Simulation summary

HfLu2K2O6 (space group C2/m, #12) by r2SCAN => heat of formation -3.2 eV atom⁻¹
Rh5NaP3 (space group Cmcm, #63) by r2SCAN => heat of formation -0.6 eV atom⁻¹
Nb5N6 (space group P3_112, #151) by r2SCAN => heat of formation -1.2 eV atom⁻¹
Ti3GaTl9O12 (space group Pm, #6) by r2SCAN => heat of formation -1.8 eV atom⁻¹